Calculated properties

TeYZr (P4/nmm), on the lattice of ScZrTe
functional: DFT (PBEsol)
e-ph resistivity at room temperature (I ∥ ab): 16.24 μΩ cm
c-axis ρe-ph at room temperature: 66.39 μΩ cm
electron-phonon coupling constant λ: 0.307
electronic mean free path at room temperature: 8.880 nm

BRu (I4₁md)
functional: DFT (PBEsol)
e-ph resistivity at room temperature (I ∥ ab): 23.80 μΩ cm
c-axis ρe-ph at room temperature: 28.46 μΩ cm
electron-phonon coupling constant λ: 0.520
electronic mean free path at room temperature: 4.474 nm

BaGaMg₂Zn (I4mm)
functional: DFT (r2SCAN)
e-ph resistivity at room temperature (I ∥ ab): 36.40 μΩ cm
c-axis ρe-ph at room temperature: 18.90 μΩ cm
electron-phonon coupling constant λ: 0.407
electronic mean free path at room temperature: 7.166 nm

C₃Hf₂Mo₂ (I4/mmm)
functional: DFT (r2SCAN)
e-ph resistivity at room temperature (I ∥ ab): 53.11 μΩ cm
c-axis ρe-ph at room temperature: 24.15 μΩ cm
electron-phonon coupling constant λ: 0.761
electronic mean free path at room temperature: 3.601 nm

AgAuHfZr (P4mm)
functional: DFT (r2SCAN)
e-ph resistivity at room temperature (I ∥ ab): 16.42 μΩ cm
c-axis ρe-ph at room temperature: 21.17 μΩ cm
electron-phonon coupling constant λ: 0.263
electronic mean free path at room temperature: 8.421 nm

AsCu₂Te (P6̄m2)
functional: DFT (r2SCAN)
e-ph resistivity at room temperature (I ∥ ab): 21.31 μΩ cm
c-axis ρe-ph at room temperature: 17.07 μΩ cm
electron-phonon coupling constant λ: 0.839
electronic mean free path at room temperature: 4.761 nm

Ga₃Mg₂Ru (R3̄m)
functional: DFT (r2SCAN)
e-ph resistivity at room temperature (I ∥ ab): 29.75 μΩ cm
c-axis ρe-ph at room temperature: 33.36 μΩ cm
electron-phonon coupling constant λ: 0.491
electronic mean free path at room temperature: 5.682 nm

Ag₆InSn (P6̄m2)
functional: DFT (r2SCAN)
e-ph resistivity at room temperature (I ∥ ab): 9.452 μΩ cm
c-axis ρe-ph at room temperature: 7.917 μΩ cm
electron-phonon coupling constant λ: 0.364
electronic mean free path at room temperature: 13.35 nm

ScHfZn4 (P4/mmm)
functional: DFT (r2SCAN)
e-ph resistivity at room temperature (I ∥ ab): 16.15 μΩ cm
c-axis ρe-ph at room temperature: 21.70 μΩ cm
electron-phonon coupling constant λ: 0.398
electronic mean free path at room temperature: 6.053 nm

CCuS₂Ta₂ (P3m1)
functional: DFT (r2SCAN)
e-ph resistivity at room temperature (I ∥ ab): 36.90 μΩ cm
c-axis ρe-ph at room temperature: 278.3 μΩ cm
electron-phonon coupling constant λ: 0.576
electronic mean free path at room temperature: 4.043 nm

C₄Nb₂VW (P3m1)
functional: DFT (r2SCAN)
remark: doubtful
e-ph resistivity at room temperature (I ∥ ab): 77.48 μΩ cm
c-axis ρe-ph at room temperature: 388.0 μΩ cm
electron-phonon coupling constant λ: 1.927
electronic mean free path at room temperature: 1.151 nm

ZnMoPt6 (P4/mmm)
functional: DFT (r2SCAN)
e-ph resistivity at room temperature (I ∥ ab): 25.08 μΩ cm
c-axis ρe-ph at room temperature: 61.51 μΩ cm
electron-phonon coupling constant λ: 0.307
electronic mean free path at room temperature: 5.739 nm

GaInTe₂ (R3̄m)
functional: DFT (PBEsol)
e-ph resistivity at room temperature (I ∥ ab): 18.27 μΩ cm
c-axis ρe-ph at room temperature: 19.03 μΩ cm
electron-phonon coupling constant λ: 0.625
electronic mean free path at room temperature: 6.632 nm

YScZnAg (P4mm)
functional: DFT (r2SCAN)
remark: doubtful
e-ph resistivity at room temperature (I ∥ ab): 33.06 μΩ cm
electron-phonon coupling constant λ: 0.391
electronic mean free path at room temperature: 3.992 nm

V2Ag2C (R-3m)
functional: DFT (r2SCAN)
e-ph resistivity at room temperature (I ∥ ab): 34.82 μΩ cm
c-axis ρe-ph at room temperature: 62.88 μΩ cm
electronic mean free path at room temperature: 3.713 nm

Al₈CuRuW₂ (P312)
functional: DFT (r2SCAN)
remark: doubtful
e-ph resistivity at room temperature (I ∥ ab): 199.4 μΩ cm
c-axis ρe-ph at room temperature: 266.1 μΩ cm
electron-phonon coupling constant λ: 1.616
electronic mean free path at room temperature: 0.994 nm

TiWCAs (P-6m2)
functional: DFT (r2SCAN)
e-ph resistivity at room temperature (I ∥ ab): 64.63 μΩ cm
c-axis ρe-ph at room temperature: 48.15 μΩ cm
electron-phonon coupling constant λ: 0.872
electronic mean free path at room temperature: 2.834 nm

TaZnPtNi (I-4m2)
functional: DFT (r2SCAN)
e-ph resistivity at room temperature (I ∥ ab): 31.73 μΩ cm
c-axis ρe-ph at room temperature: 158.5 μΩ cm
electron-phonon coupling constant λ: 0.519
electronic mean free path at room temperature: 4.067 nm

Y3AlN (Pm-3m), -0.8% biaxial strain in the (111) plane
functional: DFT (r2SCAN)
e-ph resistivity at room temperature (I ∥ ab): 24.68 μΩ cm
c-axis ρe-ph at room temperature: 24.88 μΩ cm
electron-phonon coupling constant λ: 0.220
electronic mean free path at room temperature: 9.319 nm

AlIr₂Ti (I4/mmm)
functional: DFT (r2SCAN)
e-ph resistivity at room temperature (I ∥ ab): 323.5 μΩ cm
c-axis ρe-ph at room temperature: 11.09 μΩ cm
electron-phonon coupling constant λ: 0.602
electronic mean free path at room temperature: 7.504 nm

AgHf₂Nb (P4/mmm)
functional: DFT (r2SCAN)
e-ph resistivity at room temperature (I ∥ ab): 28.52 μΩ cm
c-axis ρe-ph at room temperature: 40.65 μΩ cm
electron-phonon coupling constant λ: 0.682
electronic mean free path at room temperature: 3.273 nm

AgPdSc (I4mm)
functional: DFT (r2SCAN)
e-ph resistivity at room temperature (I ∥ ab): 16.23 μΩ cm
c-axis ρe-ph at room temperature: 13.57 μΩ cm
electron-phonon coupling constant λ: 0.265
electronic mean free path at room temperature: 9.124 nm

Ca3AuAl3Si2 (P-62m)
functional: DFT (PBEsol)
remark: doubtful
e-ph resistivity at room temperature (I ∥ ab): 76.52 μΩ cm
c-axis ρe-ph at room temperature: 77.04 μΩ cm
electron-phonon coupling constant λ: 0.279
electronic mean free path at room temperature: 18.46 nm

MgSi₂SrZn₂ (P3̄m1)
functional: DFT (r2SCAN)
remark: doubtful
e-ph resistivity at room temperature (I ∥ ab): 61.69 μΩ cm
c-axis ρe-ph at room temperature: 131.0 μΩ cm
electron-phonon coupling constant λ: 0.299
electronic mean free path at room temperature: 12.61 nm